Computed values

Ba<sub>3</sub>Pt<sub>4</sub>Ga<sub>2</sub> (C2/m, No. 12) by r2SCAN → volume per atom 25.8 Å3/atom
Mg<sub>2</sub>NbIn<sub>4</sub> (I4/mmm, No. 139) by r2SCAN → volume per atom 22.7 Å3/atom
Pa<sub>2</sub>SnS<sub>6</sub> (C2/c, No. 15) by r2SCAN+rVV10 → volume per atom 28.2 Å3/atom
Zr<sub>2</sub>TiRh<sub>4</sub>As<sub>4</sub> (Pm, No. 6) by r2SCAN → volume per atom 17.0 Å3/atom
Sr<sub>2</sub>CaSnH<sub>2</sub> (Cmcm, No. 63) by r2SCAN+rVV10 → volume per atom 25.1 Å3/atom
C<sub>14</sub>H<sub>15</sub>N<sub>3</sub> (Cc, No. 9) by r2SCAN+rVV10 → volume per atom 8.8 Å3/atom
Ra<sub>2</sub>MnTaO<sub>6</sub> (I4/mmm, No. 139) by r2SCAN+U → volume per atom 14.2 Å3/atom
TiNi9Ge2 (P4/mmm) by r2SCAN → volume per atom 11.1 Å3/atom
Ta<sub>2</sub>Ga<sub>3</sub>Al<sub>4</sub> (C2/m, No. 12) by r2SCAN → volume per atom 15.8 Å3/atom
Rh<sub>5</sub>CuGa<sub>4</sub> (P4/mmm, No. 123) by r2SCAN → volume per atom 13.3 Å3/atom
Nb<sub>5</sub>WMo<sub>4</sub> (P4/mmm, No. 123) by r2SCAN → volume per atom 16.7 Å3/atom
CaNiGe<sub>2</sub>Si (I4mm, No. 107) by r2SCAN → volume per atom 17.4 Å3/atom
Cr<sub>2</sub>Ni<sub>5</sub>Rh (Immm, No. 71) by r2SCAN → volume per atom 11.6 Å3/atom
CaGa<sub>2</sub>Ge (Pnma, No. 62) by r2SCAN → volume per atom 21.2 Å3/atom
LiBa<sub>3</sub>IrO<sub>6</sub> (C2/c, No. 15) by r2SCAN → volume per atom 15.5 Å3/atom
CsCrPuCl<sub>6</sub> (C2, No. 5) by r2SCAN+U → volume per atom 35.3 Å3/atom
La<sub>2</sub>Pt<sub>4</sub>Sn<sub>3</sub>As (P-4m2, No. 115) by r2SCAN → volume per atom 22.2 Å3/atom
Cs<sub>2</sub>CeHoSe<sub>4</sub> (P-3m1, No. 164) by r2SCAN+rVV10 → volume per atom 33.1 Å3/atom
CsCoScTe<sub>3</sub> (Cmcm, No. 63) by r2SCAN+rVV10 → volume per atom 32.7 Å3/atom
Mg<sub>4</sub>Ag<sub>3</sub>Au<sub>2</sub> (C2/m, No. 12) by r2SCAN → volume per atom 17.7 Å3/atom
Sr<sub>2</sub>PtCuGa<sub>4</sub> (Amm2, No. 38) by r2SCAN → volume per atom 21.3 Å3/atom
K<sub>3</sub>CeAc<sub>2</sub>S<sub>6</sub> (C2/m, No. 12) by r2SCAN+rVV10 → volume per atom 29.8 Å3/atom
triclinic K2Ni2USe4 (P-1) by r2SCAN → volume per atom 24.6 Å3/atom
Ti8Pt7Al15 (Imm2) by r2SCAN → volume per atom 15.4 Å3/atom
Ba<sub>2</sub>Ir<sub>2</sub>Ga<sub>5</sub> (P4/mmm, No. 123) by r2SCAN → volume per atom 26.0 Å3/atom
Y<sub>8</sub>GeAs<sub>4</sub>S<sub>3</sub> (R-3m, No. 166) by r2SCAN → volume per atom 23.5 Å3/atom
ThNH (F-43m, No. 216) by r2SCAN → volume per atom 14.6 Å3/atom
NaOs<sub>2</sub>Br<sub>8</sub> (P-1, No. 2) by r2SCAN+rVV10 → volume per atom 27.9 Å3/atom
CaLaIr<sub>2</sub>Al (Imm2, No. 44) by r2SCAN → volume per atom 21.4 Å3/atom
NiRhBO<sub>5</sub> (P-1, No. 2) by r2SCAN+U → volume per atom 9.4 Å3/atom
Dy5Rh2O12 (C2/m) by r2SCAN → volume per atom 13.0 Å3/atom
ZrFeRhSi<sub>2</sub> (I-4m2, No. 119) by r2SCAN → volume per atom 14.7 Å3/atom